Computed values

When the reaction N2H4* → 2 NH2* on Rh(211) is calculated with RPBE//rev-vdW-DF2 (remark: not checked against measurements), the ΔE_r (each adsorbed species calculated separately) is -2.12 eV.
We ran rev-vdW-DF2 on the reaction Mo(N(CH3)2)* → Mo(CH3NCH2)* + H* on Si-terminated Mo5Si3(110) (remark: this method missed its lab check; the barrier may be too low, as DFT didn't follow the whole path) and found that its intrinsic activation energy of the surface step, from the adsorbed reactant is 0.80 eV.
We ran r2SCAN+rVV10//rev-vdW-DF2 on orthorhombic IrSi(102) [Pnma, No. 62] (outer planes as cut: Si/Ir/Si/Si at depths of 0.0/0.3/0.4/0.7 Å, axes: 5.6 × 3.3 × 6.3 Å) (remark: not checked against measurements) and found that its specific surface energy (at mid-range chemical potentials) is 2.6 J/m^2.
When the SiH₂I + I⁻ channel of DEA to gaseous SiH₂I₂ is calculated with CCSD(T)//ωB97X-D3(BJ) (remark: not checked against measurements), the thermochemical threshold E_th(0 K) is 0.07 eV.
When Ga- and Ta-codoped o-ZrO₂ (Pca2₁), Ga at 3.12% and Ta at 3.12% of the cation sublattice (zero stress, one Zr₃₀GaTaO₆₄ special quasirandom structure (SQS)) is calculated with r²SCAN (remark: not checked against measurements), the a-axis length is 5.288 Å, the lattice constant b is 5.059 Å and the lattice constant c is 5.087 Å.
We ran r²SCAN on the recoil ejection of SiH from the surface of Si(110) with a monolayer of H in on-top sites (one per top-layer Si) (kick 50° from the outward normal at a random open azimuth to the group SiH as a whole, which has 3 Si-Si bonds to the surface and whose Si lies 1.22 Å below the highest atom, 1.25 nm² cell at 0 K) and found that its mean length of its Si-Si bonds to the surface (before the kick) is 2.34 Å, its Si-H bond length within the group (before the kick) is 1.49 Å and its initial net Bader charge of the group is -0.07 e.
We ran ωB97M-V/SMD//B3LYP-D4 with 12 explicit outer waters plus a DLPNO-CCSD(T) correction found without them on the aqueous half-reaction [AuCl2(H2O)2]⁺ + 2 e⁻ ⇌ [AuCl2]⁻ + 2 H2O (remark: the method's mean absolute error on like measurements is 0.09 V) and found that its standard potential E° vs. SHE is 1.35 V.
We ran HSE06 (partly with r2SCAN force constants) + T-matrix and Boltzmann transport on Fe at an interstitial site in diamond (C) (q = -2, without phonon-carrier scattering) (remark: the same calculation in r2SCAN missed its lab check on dopants that give free carriers; from a small supercell, whose images affect the defect strongly) and found that its 300 K lattice thermal conductivity at a defect density of 1E17 cm-3 is 2580 W/(m K), its κ_lat(300 K) at a defect concentration of 1×10¹⁸ cm⁻³ is 2300 W/(m K), its lattice thermal conductivity at 300 K for a defect concentration of 1 × 10¹⁹ cm⁻³ is 1330 W/(m K) and its κ_L at 300 K with 1 × 10²⁰ defects/cm³ is 463 W/(m K).
When cubic TiN [Fm3̄m, No. 225] (triaxial tension, σ_1 = σ_2 = σ_3) is calculated with r²SCAN (remark: run without spin, though a magnetic state lies lower at the highest stress; past the first instability in r2SCAN), the volumetric strain at 18% mean normal strain is 64.3 %, the volumetric strain at 20% mean normal strain is 72.8 % and the volumetric strain at 22% mean normal strain is 81.6 %.
When C2H6 adsorbed on Si-terminated TiSi(210) (axes b < c < a) is calculated with optB88-vdW//rev-vdW-DF2 (remark: the same calculation in rev-vdW-DF2 missed its lab check), the surface binding energy of the adsorbate, E_b (negative if bound) is -0.40 eV and the formation energy relative to CH₄(g) and H₂(g) is 0.32 eV.
We ran r2SCAN+rVV10 on initially bare amorphous Al2O3, after adsorbing 7.2 HF per nm² (1.11 nm² cell) (remark: a rebuilt layer, which a real surface needn't reach; one patch of a glass that a learned potential made) and found that its broken back-bond count per simulation cell is 6.
When the (001) twin boundary in β-Ga2O3 is calculated with r²SCAN (remark: from thin grains and few k-points, so it can be tenths of an eV off; the two grains' band edges are offset, which narrows the gap), the highest occupied state energy referenced to the bulk valence-band maximum is -0.04 eV and the lowest unoccupied level relative to the bulk conduction band minimum is 0.18 eV.
We ran RPBE//rev-vdW-DF2 on the reaction CF2O* → CFO* + F* on Co(0001) (remark: not checked against measurements) and found that its ΔE_r (each adsorbed species calculated separately) is -1.03 eV.
We ran PBEsol on HSE06 geometries on F on C's site next to a vacancy of Si in 4H-SiC [P63mc] (4H polytype, charge +2, spin 3/2, on the hexagonal site of Si and the quasi-cubic site of C, about Cs symmetry, nucleus: F with 2 Si at 1.89 to 1.90 Å, part of the defect, 3.29 Å from the atom with the most spin) (remark: a state with opposed spins is lower; not HSE06's ground state; in a test radical the isotropic part was over 25% off the all-electron value) and found that its Fermi contact hyperfine constant for ¹⁹F is 1.91 MHz and its anisotropic hf coupling A_aniso of ¹⁹F (A∥ = A_iso + 2A_aniso) is 4.44 MHz.
When orthorhombic GaAu₂ [Cmc2₁, No. 36] (r2SCAN-relaxed structure, a < c < b) is calculated with HSE06, the Sharvin conductance per unit area through the (001) plane is 0.267 ×10¹⁵ S/m², the Sharvin conductance per unit area through the (100) plane is 0.319 ×10¹⁵ S/m², the Sharvin conductance per unit area through the (010) plane is 0.292 ×10¹⁵ S/m², the Sharvin conductance per unit area through the (110) plane is 0.317 ×10¹⁵ S/m², the Sharvin conductance per unit area through the (101) plane is 0.308 ×10¹⁵ S/m² and the Sharvin conductance per unit area through the (011) plane is 0.274 ×10¹⁵ S/m².
When the dissociation of gaseous Ir(C₂H₄)(CO) into Ir(C₂H₄) and CO is calculated with ωB97M-V//ωB97X-D3(BJ) (remark: not checked against measurements), the bond strength (BDE, 0 K) is 2.25 eV.
We ran DD-PBE0 + transition-state theory with r2SCAN prefactors on V_O defect in amorphous In-Ga oxide, In/Ga = 3/1 (N = 180 atoms, sample 7) (remark: a learned potential made the glass; not checked against measurements) and found that its diffusion activation energy of the defect (charge state +2, 100–400 °C) is 1.51 eV and its log10 of the diffusion prefactor in cm²/s (charge +2, 100 to 400 °C) is -3.3.
When the on-top (AbA AbA) configuration of parallel double-layer MoS₂ (at 1 GPa vertical pressure, sites listed from the bottom up, capitals for anions) is calculated with optB86b-vdW (remark: not checked against measurements; sensitive to the choice of valence shells), the H − H(AbA BcB) is 100.89 meV per unit cell and the interlayer gap Δz between the interfacial atomic planes is 3.508 Å.
We ran binary-encounter-Bethe (BEB) theory on Hartree-Fock orbitals with an ωB97M-V threshold on gaseous TaF5(C2H4) (name: (ethylene)pentafluorotantalum) (remark: not checked against measurements; Hartree-Fock's electronic state may differ from DFT's) and found that its total cross section for ionization by electron impact at 100 eV is 11.9 Å², its total cross section for ionization by electron impact at 200 eV is 10.9 Å², its total cross section for ionization by electron impact at 500 eV is 7.11 Å² and its total cross section for ionization by electron impact at 1000 eV is 4.51 Å².
When the reaction O-[C4H12NSi]* + HfCp2Me2 → O-Hf(C5H5)2Me* + [C4H12NSi]Me (HfCp2Me2 = bis(cyclopentadienyl)dimethylhafnium) at a full inhibitor layer of bis(dimethylamino)dimethylsilane (bound by SiMe2(NMe2)2 + H* → SiC4H12N* + C2H7N; 1.7 per nm²), less one molecule per cell, on amorphous HfO2 with 6.7 OH per nm² (1.19 nm² cell) is calculated with r2SCAN+rVV10 (remark: an unconfirmed saddle; one patch of a glass that a learned potential made; other bonds change too), the d_TS(Si–C), reacting atoms is 2.34 Å, the d_TS(Hf–O), reacting atoms is 2.46 Å, the d_TS(Si–O), reacting atoms is 1.72 Å and the d_TS(Hf–C), reacting atoms is 2.41 Å.
When tetrakis(dimethylamido)hafnium adsorbed on a full inhibitor layer of pyridine (bound by pyridine → pyridine*; 2.5 per nm²), less one molecule per cell, on clean Ru(0001) (simulation cell cross-section 1.57 nm²) is calculated with rev-vdW-DF2//r2SCAN+rVV10 (remark: not checked against measurements), the energy change on adsorption of the intact molecule (negative if bound) is -1.00 eV.
We ran PBEsol on Pca2₁ ZrO₂ with 6.25% Gd on cation sites, compensated by vacancies on 1.56% of O sites (-1% biaxial strain relative to the polar phase's (111) plane, lowest-energy orientation for this phase, one Zr₃₀Gd₂O₆₃ SQS cell) (remark: not checked against measurements) and found that its shortest lattice parameter of the pseudocubic cell is 5.066 Å, its pseudocubic lattice parameter b_pc, with a_pc ≤ b_pc ≤ c_pc is 5.104 Å and its longest pseudocubic axis is 5.236 Å.
We ran PBEsol on HSE06 geometries on a Fe-for-Sn substitution in rutile SnO₂ [P4₂/mnm, No. 136] (charge +1, spin 3/2, about D2h symmetry, nucleus: O with 1 Fe at 1.93 Å and 2 Sn at 2.12 Å, 1.93 Å from the atom with the most spin, mean of 2 alike) (remark: the ground state is unsure; the sign means little, as η is near 1) and found that its ¹⁷O quadrupolar coupling constant C_Q is 7.04 MHz.
When N-decorated O vacancy near the interface of amorphous Al₂O₃ on amorphous In₃GaZn₂O₈ (6.7 Å deep in a-In₃GaZn₂O₈, measured from interface 2) is calculated with HSE06 (remark: one site in one model; this method missed its lab check), the isotropic hyperfine coupling constant A_iso of the 14N nucleus with the most spin density, charge state +3 is 21.4 MHz.